r²SCAN predicts that Ti₂NbAuC in P4/mmm has a ⟨ε_2^inter⟩ (800–2500 nm) of 25.

r²SCAN predicts that Sr2Mg4SnGe3 in P-4m2 has a ⟨ε_2^inter⟩ (800–2500 nm) of 6.7.

r²SCAN gives YPd2Al5 in Immm a ⟨ε_2^inter⟩ (800–2500 nm) of 29.

r²SCAN predicts that Sr2PtSn2 in C2/m has a ⟨ε_2^inter⟩ (800–2500 nm) of 17.

r²SCAN gives SrGaAl in P4/nmm a ⟨ε_2^inter⟩ (800–2500 nm) of 13.

r2SCAN+U predicts that Cr2O3F in Imma has a ⟨ε_2^inter⟩ (800–2500 nm) of 4.2.

r²SCAN gives Pt2HfSi in Cmcm a ⟨ε_2^inter⟩ (800–2500 nm) of 11.

r²SCAN predicts that MgPt2B in P6222 has a ⟨ε_2^inter⟩ (800–2500 nm) of 30.

r²SCAN gives Sc₂WRu₃ in P3̄m1 a ⟨ε_2^inter⟩ (800–2500 nm) of 30.

r2SCAN+rVV10 gives CaTiSe₃ in P6₃/mmc a ⟨ε_2^inter⟩ (800–2500 nm) of 10.

r²SCAN predicts that Sc2InGe in P21/m has a ⟨ε_2^inter⟩ (800–2500 nm) of 21.

r²SCAN predicts that Pt₄Cu₃Ga₂ in C2/m has a ⟨ε_2^inter⟩ (800–2500 nm) of 31.

r²SCAN predicts that TaNb3Ga2C2 in P3m1 has a ⟨ε_2^inter⟩ (800–2500 nm) of 24.

r²SCAN predicts that Nb₅Ga₁₃ in Cmmm has a ⟨ε_2^inter⟩ (800–2500 nm) of 17.

r²SCAN predicts that Ca₂AlGe₂ in P4/mbm has a ⟨ε_2^inter⟩ (800–2500 nm) of 20.

r2SCAN+rVV10 predicts that Ce₄FeBi₂ in I4/mmm has a ⟨ε_2^inter⟩ (800–2500 nm) of 18.

r²SCAN gives Tm₅Ir₃ in P6₃/mcm a ⟨ε_2^inter⟩ (800–2500 nm) of 41.

r2SCAN+rVV10 predicts that Ba2PdCuBi2 in P-6m2 has a ⟨ε_2^inter⟩ (800–2500 nm) of 10.

r²SCAN gives ZrIr₂Zn in P4/mmm a ⟨ε_2^inter⟩ (800–2500 nm) of 23.

r²SCAN gives Cu6AuZn in P-6m2 a ⟨ε_2^inter⟩ (800–2500 nm) of 20.

r²SCAN gives Y₂W₂C₃ in C2/m a ⟨ε_2^inter⟩ (800–2500 nm) of 25.

r²SCAN gives Mg₄GaSi₃ in Pmm2 a ⟨ε_2^inter⟩ (800–2500 nm) of 13.

r²SCAN gives Cu₂AuSiSe₄ in I4̄2m a ⟨ε_2^inter⟩ (800–2500 nm) of 7.3.

r²SCAN predicts that Nb3CP in Cmcm has a ⟨ε_2^inter⟩ (800–2500 nm) of 45.

r²SCAN predicts that Y₂CoAgC in P4/mmm has a ⟨ε_2^inter⟩ (800–2500 nm) of 24.

r²SCAN gives MgRh6Si4 in P-6m2 a ⟨ε_2^inter⟩ (800–2500 nm) of 27.

r²SCAN predicts that ScHf2Sn in Cmcm has a ⟨ε_2^inter⟩ (800–2500 nm) of 33.

r²SCAN predicts that LaYSn6 in P4/mmm has a ⟨ε_2^inter⟩ (800–2500 nm) of 45.

r²SCAN gives ZnF₃ in Pm3̄m a ⟨ε_2^inter⟩ (800–2500 nm) of 8.8.

r²SCAN gives FeRh₃Ga₂ in P4/mmm a ⟨ε_2^inter⟩ (800–2500 nm) of 21.

r²SCAN predicts that RbCuCoSe₃ in P2₁/m has a ⟨ε_2^inter⟩ (800–2500 nm) of 6.9.

r²SCAN predicts that ZrNb₂Pd₉ in I4/mmm has a ⟨ε_2^inter⟩ (800–2500 nm) of 19.